Simulation summary

amorphous phase of InGaZnO₄ (270 K/ps quench), Ga atom (neighbours O at 1.86, 1.90 and 1.91 Å; H at 1.67 and 2.05 Å; nearest metal Zn at 3.17 Å; 1.67 Å from the defect) at an O vacancy holding two H (charge 0; as two H on metals; the missing O was bonded to 1 In, 1 Ga and 2 Zn; nearest metals Ga at 1.8 Å, Zn at 2.0 Å, In at 2.2 Å, Zn at 2.3 Å and In at 3.6 Å) / HSE06 on r2SCAN geometries (remark: such values missed their lab check; a learned potential made the glass) / ⁷¹Ga QCC (C_Q) 23.4 MHz / quadrupole asymmetry parameter η 0.18